DFT results

At the r²SCAN+U level, Fe4Mo3O14 (P42/mnm) shows an enthalpy of formation of -1.79 eV atom⁻¹. At the r²SCAN+rVV10 level, HoMnPS (Pnma) (remark: 4f levels left out) shows a calculated minimum direct band gap of 0.85 eV. At the diffusion Monte Carlo on cohesion (with LDA's fixed nodes, against r²SCAN) level, orthorhombic SiS$_2$ shows a change in cohesive energy on going from DFT to diffusion QMC of -0.01 eV atom⁻¹. At the r2SCAN meta-GGA level, Nb$_3$N$_2$ (P6$_3$/mmc) shows an enthalpy of formation of -1.00 eV atom⁻¹.